Calculated properties

At the r2SCAN level, TmCuTe2 in No. 166 shows an electronic contribution to the dielectric constant from r2SCAN of 6.58.
According to HSE06, with r2SCAN's spin-orbit correction, CaZrN2 in No. 166 has a calculated photodiode Eg of 1.38 eV.
At the r2SCAN level, Hf2Zr2N3 in C2/m shows a compression modulus of 219 GPa.
At the r2SCAN level, BaAg3Al5 in Cmcm shows an unscreened plasma frequency ωp from the r²SCAN functional of 3.97 eV, a ρ(300 K) for 8 nm × 8 nm wire from r2SCAN of 33.1 micro-ohm cm, a phonon-limited resistivity at 77 K from the Ziman formula (r2SCAN) of 5.95 micro-ohm cm, a Drude relaxation time at 300 K (r2SCAN) of 9.2 fs, a r2SCAN phonon-limited TCR at 300 K of 0.360 % per K and a maximum-to-minimum directional resistivity ratio from the r²SCAN functional of 2.56.
According to r2SCAN, In2AlP3 in No. 119 has a calculated band gap of 1.77 eV.
At the r2SCAN level, Sr2Ga2GeO7 in P21 shows a magnetization M of 0.00 Bohr magnetons per atom.
At the r2SCAN, with independent particles level, TmSc2Bi in No. 63 shows an optical constant k of the film at 365 nm of 2.18 and a thin-film refractive index (n) at λ = 365 nm of 2.78.
At the r2SCAN+rVV10, from the Fermi surface level, Rh2SnSb in No. 26 shows an average Drude plasma frequency of 3.54 eV.